Simulation summary

HSE06 on r²SCAN+rVV10 geometries run on perovskite BaZrO3 with 1 In for Zr and 1 Ta for Zr in 8 formula units, lowest arrangement found, stress-free, space group P-1 (remark: not checked against measurements; its symmetry isn't settled) finished: calculated band gap = 4.28 eV
DFT (r2SCAN) run on t-Hf0.25Zr0.75O2:Al (P42/nmc) with 6.25% Al on the cation sublattice and 1.56% charge-compensating V_O on the O sublattice, zero pressure, one Zr23Hf7Al2O63 SQS (remark: not checked against measurements) finished: calculated band gap (counting any defect levels) = 4.35 eV
DD-PBE0 on r²SCAN+rVV10 geometries run on superlattice of alternating (111) layers of perovskite BaTiO3 and CaTiO3, 2 and 2 cation planes in turn, stress-free, space group R3 (remark: not checked against measurements) finished: calculated band gap = 3.93 eV
hybrid DFT (HSE06) run on aluminum-doped Hf0.75Zr0.25O2, monoclinic P21/c polymorph, 6.25% cation-site substitution, 1.56% of O sites vacant as compensation, zero pressure, one Hf23Zr7Al2O63 SQS (remark: not checked against measurements) finished: calculated band gap (counting any defect levels) = 5.59 eV
HSE06 on r²SCAN+rVV10 geometries run on polar orthorhombic HfO2 (space group 29) with cation-site Sc at 6.25% and compensating O vacancies on 1.56% of the O sublattice, (001) film biaxially strained by -2%, one Hf30Sc2O63 SQS, P reversal in 32 f.u., lowest path found, path unconstrained finished: calculated band gap (at the transition state) = 5.21 eV
DFT (r2SCAN) run on t-Hf0.5Zr0.5O2:Sc (P42/nmc) with 12.5% Sc on the cation sublattice and 3.12% charge-compensating V_O on the O sublattice, ε_xx = ε_yy = -2% referred to the polar phase's (111) plane, this phase's own lowest-energy orientation, one SQS realization, Hf14Zr14Sc4O62 (remark: not checked against measurements; the tetragonal cell has distorted in this method) finished: calculated band gap (counting any defect levels) = 4.46 eV
HSE06 on r²SCAN+rVV10 geometries run on Y,P-codoped polar orthorhombic HfO2 (Pca2₁) with 6.25% Y and 6.25% P on the cation sites, σ = 0, Hf28Y2P2O64 SQS (one configuration), homogeneous P reversal through Pbcm, O anions traversing the metal planes finished: calculated band gap (at the transition state) = 3.86 eV
DFT (r2SCAN) run on monoclinic (P21/c) Hf0.5Zr0.5O2 with Sr on 3.12% of the cation sites and compensating vacancies on 1.56% of the O sites, clamped to the polar phase's (111) plane at +2% biaxial strain, in its own lowest orientation, one quasi-random Zr16Hf15SrO63 cell (remark: not checked against measurements) finished: calculated band gap (counting any defect levels) = 4.18 eV